Calculated properties

compound, case, method, remark, result
antiparallel AbC AccA stacking of a GaSe-prototype AlSe layer on a SnS2 layer, "anion positions in capital letters, lowest plane first, strained to remove the lattice mismatch", r2SCAN+rVV10, not checked against measurements, valence band maximum relative to the vacuum above (at 0.31 of the way from Γ to K) -6.059 eV; share of the valence band maximum on layer 1 from the bottom 7 %; share of the valence band maximum on layer 2 from the bottom 93 %; conduction band minimum relative to the vacuum above (at M) -5.136 eV; share of the conduction band minimum on layer 1 from the bottom 98 %; share of the conduction band minimum on layer 2 from the bottom 2 %
bilayer of GaSe-type Ga2SSe (Se-Ga-Ga-S from the bottom) on SnS2 in AbC AbbA stacking, "anion positions in capital letters, lowest plane first, strained to remove the lattice mismatch", rev-vdW-DF2 with spin-orbit coupling, not checked against measurements, valence band maximum relative to the vacuum above (at 0.25 of the way from Γ to K) -6.219 eV; share of the valence band maximum on layer 1 from the bottom 9 %; share of the valence band maximum on layer 2 from the bottom 91 %; conduction band minimum relative to the vacuum above (at M) -5.604 eV; share of the conduction band minimum on layer 1 from the bottom 96 %; share of the conduction band minimum on layer 2 from the bottom 4 %
bilayer of GaSe-type In2SSe (S-In-In-Se from the bottom) on InSe in AbbA BaaB stacking, "anion positions in capital letters, lowest plane first, strained to remove the lattice mismatch", r2SCAN+rVV10, not checked against measurements, valence band maximum relative to the vacuum above (at 0.15 of the way from Γ to K) -5.968 eV; share of the valence band maximum on layer 1 from the bottom 56 %; share of the valence band maximum on layer 2 from the bottom 44 %; conduction band minimum relative to the vacuum above (at Γ) -4.391 eV; share of the conduction band minimum on layer 1 from the bottom 24 %; share of the conduction band minimum on layer 2 from the bottom 76 %
"monolayer SnSSe on monolayer GaSe, S-Sn-Se from the bottom, in AbbA BaC stacking", "anion positions in capital letters, lowest plane first, strained to remove the lattice mismatch", HSE06 on r2SCAN+rVV10 geometries, not checked against measurements, valence band maximum relative to the vacuum above (at 0.21 of the way from Γ to K) -5.988 eV; share of the valence band maximum on layer 1 from the bottom 92 %; share of the valence band maximum on layer 2 from the bottom 8 %; conduction band minimum relative to the vacuum above (at M) -4.912 eV; share of the conduction band minimum on layer 1 from the bottom 2 %; share of the conduction band minimum on layer 2 from the bottom 98 %
AbbA–CaaC–AbbA–BaaB-stacked 4L GaSe, "site letters run upward through the stack, cations lowercase and anions uppercase", r2SCAN+rVV10, not checked against measurements, valence band maximum relative to the vacuum above (at 0.07 of the way from Γ to K) -5.501 eV; share of the valence band maximum on layer 1 from the bottom 14 %; share of the valence band maximum on layer 2 from the bottom 36 %; share of the valence band maximum on layer 3 from the bottom 36 %; share of the valence band maximum on layer 4 from the bottom 14 %; conduction band minimum relative to the vacuum above (at Γ) -3.785 eV
parallel bilayer of H-WTe2 on ZrS2 in AbC BcB stacking, "anion positions in capital letters, lowest plane first, strained to remove the lattice mismatch", r2SCAN+rVV10, "not checked against measurements; rough, as the gap is nearly or fully closed", valence band maximum relative to the vacuum above (at K) -4.962 eV; share of the valence band maximum on layer 1 from the bottom 0.00 %; share of the valence band maximum on layer 2 from the bottom 100 %; conduction band minimum relative to the vacuum above (at M) -4.968 eV; share of the conduction band minimum on layer 1 from the bottom 98 %; share of the conduction band minimum on layer 2 from the bottom 2 %
single layer of SnS-type SnSiSeTe with Si and Se in the upper sublayer and Sn and Te in the lower sublayer, initialized with a polar distortion and relaxed, LDA, not checked against measurements; another form is lower than the polar one, valence band maximum relative to the vacuum above -4.716 eV; conduction band minimum relative to the vacuum above -4.204 eV
parallel-stacked bilayer WSi2N4 (AbBcBbA BcCaCcB), "under -2% biaxial strain, stacking listed bottom to top, anions in uppercase", r2SCAN+rVV10, not checked against measurements, valence band maximum relative to the vacuum above (at Γ) -5.393 eV; share of the valence band maximum on layer 1 from the bottom 86 %; share of the valence band maximum on layer 2 from the bottom 14 %; conduction band minimum relative to the vacuum above (at K) -2.648 eV; share of the conduction band minimum on layer 1 from the bottom 0.00 %; share of the conduction band minimum on layer 2 from the bottom 100 %
an NbOI2-type monolayer of NbOCl2, "at -2% biaxial strain, relaxed from a polar start", PBEsol, not checked against measurements; it has no polar well, valence band maximum relative to the vacuum above -5.919 eV; conduction band minimum relative to the vacuum above -5.271 eV
antiparallel bilayer of H-WTe2 on SnS2 in AbC AcA stacking, "anion positions in capital letters, lowest plane first, strained to remove the lattice mismatch", rev-vdW-DF2 with spin-orbit coupling, "not checked against measurements; rough, as the gap is nearly or fully closed", valence band maximum relative to the vacuum above (at K) -4.739 eV; share of the valence band maximum on layer 1 from the bottom 3 %; share of the valence band maximum on layer 2 from the bottom 97 %; conduction band minimum relative to the vacuum above (at M) -4.771 eV; share of the conduction band minimum on layer 1 from the bottom 89 %; share of the conduction band minimum on layer 2 from the bottom 11 %
CdI2-structured PbCl2 homobilayer in antiparallel AbC AcB stacking, "site letters run upward through the stack, cations lowercase and anions uppercase", optB86b-vdW, not checked against measurements, valence band maximum relative to the vacuum above -7.474 eV; conduction band minimum relative to the vacuum above -4.475 eV
"single-layer GaInSSe2 with the α-In2Se3 structure, layer sequence Se–Ga–S–In–Se from the bottom", "reversed state with the fourfold cation uppermost, in-plane lattice held at the polar value, polar state having the fourfold cation beneath", HSE06 on r2SCAN+rVV10 geometries, not checked against measurements, valence band maximum relative to the vacuum above (at 0.33 of the way from Γ to M) -5.857 eV; conduction band minimum relative to the vacuum above (at Γ) -3.595 eV
antiparallel bilayer of H-WTe2 on PtS2 in AbC BaB stacking, "anion positions in capital letters, lowest plane first, strained to remove the lattice mismatch", LDA, not checked against measurements, valence band maximum relative to the vacuum above -4.993 eV; conduction band minimum relative to the vacuum above -4.498 eV
CuLaP2Se6 monolayer isostructural with monolayer CuInP2S6, "polarization up, relaxed from polar initial positions", HSE06 on r2SCAN+rVV10 geometries, not checked against measurements; another form is lower than the polar one, valence band maximum relative to the vacuum above (at Γ) -6.397 eV; conduction band minimum relative to the vacuum above (at K) -3.926 eV
"single-layer AlInSSe2 with the α-In2Se3 structure, layer sequence Se–Al–S–In–Se from the bottom", "initialized polar with the tetrahedrally coordinated metal underneath the octahedrally coordinated one, then relaxed", LDA, not checked against measurements, valence band maximum relative to the vacuum above -6.256 eV; conduction band minimum relative to the vacuum above -5.165 eV
α-In2Se3-type monolayer of In2S2Se (S-In-S-In-Se from the bottom), "initialized polar with the tetrahedrally coordinated metal underneath the octahedrally coordinated one, then relaxed", LDA, not checked against measurements; another form is lower than the polar one, valence band maximum relative to the vacuum above -6.389 eV; conduction band minimum relative to the vacuum above -5.937 eV